rev-vdW-DF2 run on acac adsorbed on Al-terminated θ-CuAl2(001) precovered with 10.9 O per nm², 1.46 nm² cell, acac: acetylacetonate (remark: this method missed its lab check on clean surfaces; the surface itself rearranges; the layer has a lower arrangement that the search missed; may include a further rebuilding of the surface) finished: formation energy (against CH4(g), H2O(g) and H2(g)) = 2.68 eV, change in adsorption energy from the clean surface (positive if weaker) = 0.13 eV